r2SCAN on r2SCAN+rVV10 geometries run on uncovered (110) face of tungsten, Cl atom (bonded to Al) of intact adsorbed AlCl3, θ = 0.88 nm⁻² (remark: at best metastable, as a reacted form is lower; a charge-transfer final state, so the main line may lie higher) finished: Bader atomic charge q(Cl) in the core-hole final state, hole charge counted = -0.04 e, adsorbate Bader electron gain in the core-hole state (overstates charge transfer) = 0.73
r2SCAN on r2SCAN+rVV10 geometries run on (111)-oriented bixbyite In2O3 with a bare surface, Cl atom (bonded to 2 In of the surface) of reacted SiH2Cl2 (split into ClH2Si (on O) and Cl (on In)), θ = 0.56 nm⁻² (remark: other products may be lower) finished: Bader effective charge of chlorine in the ground state = -0.67 e, Bader atomic charge q(Cl) in the core-hole final state, hole charge counted = 0.03 e, adsorbate Bader electron gain in the core-hole state (overstates charge transfer) = 0.28
r2SCAN on r2SCAN+rVV10 geometries run on amorphous HfO2 with 6.7 OH groups/nm², Cl atom (in Cl2Hf; bonded to Hf, and to Hf of the surface) of the adsorbed product of the step O-H* + O-HfCl3* → (O)2HfCl2* + HCl (earlier: HfCl4 binds at O-H and loses Cl as HCl), θ = 0.84 nm⁻² (remark: one small patch, and a learned potential made the glass; the product may have lower forms) finished: Bader effective charge of chlorine in the ground state = -0.70 e, Bader atomic charge q(Cl) in the core-hole final state, hole charge counted = 0.04 e, adsorbate Bader electron gain in the core-hole state (overstates charge transfer) = 0.25
r²SCAN run on additional Cl atom in a-W2N, one amorphous cell, energetically most favourable site, W 2.33 Å, W 2.43 Å, W 2.54 Å, W 2.54 Å, W 2.55 Å nearby (remark: a most stable site has a host atom moved to another place, and a lower one may have been missed; a learned potential made the glass) finished: Cl Bader charge = -0.74 e, partial atomic volume Ω_Cl (rough estimate) = 11.8 Å^3, largest displacement of any host atom (here N) = 3.61 Å
r2SCAN on r2SCAN+rVV10 geometries run on AlN(10-10) with one OH adsorbed at each top-layer Al site and one H at each top-layer N site, Cl atom (bonded to Si; one of 4 alike) of intact adsorbed SiCl4, θ = 1.08 nm⁻² (remark: the surface is metastable, as it has a lower form; at best metastable, as a reacted form is lower) finished: Bader effective charge of chlorine in the ground state = -0.73 e, Bader atomic charge q(Cl) in the core-hole final state, hole charge counted = 0.03 e, adsorbate Bader electron gain in the core-hole state (overstates charge transfer) = 0.12, highest minus lowest initial-state Cl 2p3/2 core-level shift (CLS) among like atoms = 0.18 eV
r2SCAN on r2SCAN+rVV10 geometries run on bare Rh(111), Cl atom (bonded to Si, and to Rh of the surface; one of 2 alike) of intact adsorbed SiMeCl3, coverage 1.01 per nm² (remark: at best metastable, as a reacted form is lower) finished: Bader effective charge of chlorine in the ground state = -0.72 e, Bader atomic charge q(Cl) in the core-hole final state, hole charge counted = -0.11 e, adsorbate Bader electron gain in the core-hole state (overstates charge transfer) = 0.42
r2SCAN on r2SCAN+rVV10 geometries run on Si(111)-2×2 with adatoms plus rest atoms, clean, Cl atom (in BCl2; bonded to B; one of 2 alike) of reacted BCl3 (split into BCl2 (on Si) and Cl (on Si)), θ = 0.65 nm⁻² (remark: the real surface's full reconstruction is left out; other products may be lower; less sure, as electrons probably drifted into a level that the hole pulls down) finished: Bader atomic charge q(Cl) in the core-hole final state, hole charge counted = -0.01 e, adsorbate Bader electron gain in the core-hole state (overstates charge transfer) = 0.40
r2SCAN on r2SCAN+rVV10 geometries run on clean m-ZrO2(-111), Cl atom (bonded to Si, and to Zr of the surface; Cl-Si 2.20 Å, Cl-surface Zr 2.71 Å) of intact adsorbed SiHCl3, θ = 0.75 nm⁻² (remark: at best metastable, as a reacted form is lower) finished: Bader effective charge of chlorine in the ground state = -0.72 e, Bader atomic charge q(Cl) in the core-hole final state, hole charge counted = 0.00 e, adsorbate Bader electron gain in the core-hole state (overstates charge transfer) = 0.19
r²SCAN run on Nb2N (P-31m), Cl trapped at a vacancy of N, lowest-energy N site, Cl coordinated to 6 Nb finished: Bader charge on Cl = -1.21 e, Cl Bader volume = 14.5 Å^3
r2SCAN on r2SCAN+rVV10 geometries run on clean a-Al2O3 slab, Cl atom (bonded to Al of the surface) of reacted ZrCl4 (split into Cl3Zr (on Al and O) and Cl (on Al)), θ = 0.90 nm⁻² (remark: one small patch, and a learned potential made the glass; other products may be lower) finished: Bader effective charge of chlorine in the ground state = -0.81 e, Bader atomic charge q(Cl) in the core-hole final state, hole charge counted = -0.01 e, adsorbate Bader electron gain in the core-hole state (overstates charge transfer) = 0.13
r²SCAN run on additional Cl atom in a-Mo2C, one amorphous cell, energetically most favourable site, Mo 2.34 Å, Mo 2.38 Å, Mo 2.38 Å, Mo 2.45 Å, Mo 2.95 Å nearby (remark: a most stable site has a host atom moved to another place, and a lower one may have been missed; a learned potential made the glass) finished: Cl Bader charge = -0.71 e, partial atomic volume Ω_Cl (rough estimate) = 15.8 Å^3, largest displacement of any host atom (here C) = 2.16 Å
r2SCAN on r2SCAN+rVV10 geometries run on ZnO(0001) (wurtzite, hydroxylated, 5.6 bridging OH/nm²), Cl atom (in Cl4Ta; bonded to Ta, and to Zn of the surface) of reacted TaCl5 (split into Cl4Ta (on O and Zn) and Cl (on Zn)), θ = 0.92 nm⁻² (remark: the slab has an unscreened polarization field; other products may be lower) finished: Bader effective charge of chlorine in the ground state = -0.66 e, Bader atomic charge q(Cl) in the core-hole final state, hole charge counted = 0.02 e, adsorbate Bader electron gain in the core-hole state (overstates charge transfer) = 0.19